Simulation summary

DFT-r2SCAN gives ordered PbS0.25Se0.5Te0.25 (space group No. 12) (-0.75% biaxial strain in the (001) plane) a calculated smallest direct gap of 0.754 eV.
HSEsol predicts that pyrochlore scandium disilicate (space group No. 227) has a calculated smallest direct gap of 5.688 eV.
GW (G0W0 from HSE06) predicts that Zn4Cd2S5Te (space group No. 143) has a calculated smallest direct gap of 3.073 eV.
HSE06+D3 predicts that ordered HfPtS1.5Se2.5 (space group No. 156) (+2% uniaxial strain along [1-100]) has a calculated smallest direct gap of 1.579 eV, an energy difference ΔE with respect to the unstrained lattice of 3.732 meV/atom and a uniaxial stress (+ tensile, − compressive) of 2.699 GPa.
GW (G0W0 from r2SCAN) predicts that SnZnNa2Se4 (space group No. 121) (at 1 GPa) has a calculated smallest direct gap of 3.132 eV.
HSE06+D3 predicts that bismuth diselenide (space group No. 12) (-3.6% uniaxial strain along [010]) has a calculated smallest direct gap of 1.270 eV, an energy difference ΔE with respect to the unstrained lattice of 7.201 meV/atom and a uniaxial stress (+ tensile, − compressive) of -2.314 GPa.
DD-r2SCANH+SOC gives CdHgS2 (space group Pna21) (-1.5% biaxial strain in the (001) plane) a calculated smallest direct gap of 1.504 eV.
SCAN0 gives ordered AgCNSe0.5S0.5 (space group No. 6) a calculated smallest direct gap of 4.331 eV.